DFT results

[r²SCAN] cubic In₂O₃ (space group Ia-3) in which Bi replaces 1.56% of the In atoms (4.8×10²⁰ cm⁻³), periodic array of neutral dopants, site beside 6 O, at the undoped r2SCAN lattice, site symmetry -3 (remark: not checked against measurements; another form is close in energy, and other methods may prefer it): mean NN distance d_NN of Bi = 2.320 Å, displacement of the Bi atom from its ideal lattice site = 0.00 Å, average nearest-neighbor distance of the replaced atom in the undoped crystal = 2.183 Å, mean Δa/a_0 (free cell) = 0.150 %, (Δa/a)/N_dopant = 3.15 Å^3, calculated strain-only band gap change ΔE_g on doping = -0.026 eV